| Compound | Space group | System | Theory | Maximum displacement of a host atom from its unrelaxed position [Å] |
|---|---|---|---|---|
| 2H-CuInO2 | P63/mmc | neutral In interstitial, 32-atom cell | PBEsol | 0.527 |
| W | Im-3m | neutral W interstitial, 32-atom cell | PBEsol | 0.544 |
| Ti$_{3}$N$_{2}$O$_{3}$ | Cmcm, orthorhombic | neutral Li$_{i}$ defect, 48-atom cell | PBEsol | 0.155 |
| BaTi2As2O | P4/mmm | neutral As interstitial, 24-atom cell | PBE | 1.175 |
| WO$_{3}$ | P4/mmm, tetragonal | neutral O$_{i}$ defect, under +2% of biaxial strain in the (001) plane, 32-atom cell | PBEsol | 0.027 |
| trigonal Se | P3$_{2}$21, trigonal | neutral H$_{i}$ defect, 27-atom cell | r2SCAN+D3(BJ) | 0.306 |
| In$_{2}$AlN$_{3}$ | P3m1, trigonal | neutral F$_{i}$ defect, 36-atom cell | PBE | 1.171 |
| zinc-blende AlP | - | neutral H$_{i}$ defect, 54-atom cell | PBEsol | 0.665 |
| YHfZr$_{2}$ | P3m1, trigonal | neutral Hf$_{i}$ defect, 48-atom cell | PBE | 2.409 |
| Li$_{2}$TiSiO$_{5}$ | P4/nmm, tetragonal | neutral Li$_{Ti}$ defect, 36-atom cell | PBEsol | 0.270 |
| ordered Hf$_{0.25}$Zr$_{0.75}$O$_{2}$ | Pmm2, orthorhombic | neutral V$_{O}$ defect (site 6 of 6), 24-atom cell | PBEsol | 0.093 |
| Co$_{3}$NiSi$_{8}$ | I4/mmm, tetragonal | neutral O$_{i}$ defect, 24-atom cell | PBE | 0.353 |
| ThAgPO | P4/nmm, tetragonal | neutral F$_{i}$ defect, 32-atom cell | r2SCAN | 0.184 |
| ordered Mg$_{0.5}$Cd$_{0.5}$S | R-3m, rhombohedral | neutral O$_{i}$ defect, 28-atom cell | r2SCAN | 0.693 |
| CuAu-type CuInSe$_{2}$ | - | neutral O$_{i}$ defect, 32-atom cell | r2SCAN | 0.490 |
| Hg | P6/mmm, hexagonal | neutral O$_{i}$ defect, 27-atom cell | PBEsol | 0.473 |
| ordered Hf$_{0.5}$Zr$_{0.5}$O$_{2}$ | P2$_{1}$/m, monoclinic | neutral V$_{O}$ defect (site 2 of 4), 24-atom cell | PBE | 0.113 |
| Rh | Fm-3m | neutral N interstitial, 27-atom cell | PBEsol | 0.098 |
| WO$_{2}$ | P6$_{3}$/mmc, hexagonal | neutral W$_{i}$ defect, 24-atom cell | rev-vdW-DF2 | 0.853 |
| Ba$_{3}$AlNbO$_{7}$ | I4mm, tetragonal | neutral Li$_{i}$ defect, 24-atom cell | PBEsol | 0.806 |
| NbMoN$_{2}$ | P6$_{3}$/mmc, hexagonal | neutral H$_{i}$ defect, 32-atom cell | PBE | 0.103 |
| TaNbCN | R3m, rhombohedral | neutral C$_{i}$ defect, 28-atom cell | PBEsol | 1.131 |
| ordered W$_{0.25}$Mo$_{0.75}$Te$_{2}$ | Imm2, orthorhombic | neutral Mo$_{i}$ defect, 24-atom cell | rev-vdW-DF2 | 0.813 |
| In$_{5}$Sn | R32, rhombohedral | neutral O$_{i}$ defect, under +2% of biaxial strain in the (0001) plane, 24-atom cell | PBEsol | 0.234 |
| perovskite KMgF$_{3}$ | - | neutral O$_{i}$ defect, 40-atom cell | PBEsol | 1.111 |
| V2NbN3 | P-6m2 | neutral N interstitial, 24-atom cell | PBE | 0.631 |
| W2S3Te | P3m1 | neutral W interstitial, 24-atom cell | PBE+D3(BJ) | 1.028 |
| WC-type TaN | - | neutral H$_{i}$ defect, 36-atom cell | r2SCAN | 0.065 |
| NbC | P6$_{3}$/mmc, hexagonal | neutral O$_{i}$ defect, 36-atom cell | PBE | 0.580 |
| B20 CoGe | P213 | neutral Co vacancy, 32-atom cell | PBEsol | 0.094 |
| ordered Sn$_{0.125}$Si$_{0.375}$Ge$_{0.5}$ | P1, triclinic | neutral Li$_{i}$ defect, 32-atom cell | PBE | 0.085 |
| Co$_{3}$O$_{4}$ | Fd-3m, cubic | neutral N$_{i}$ defect, 28-atom cell | PBE | 0.797 |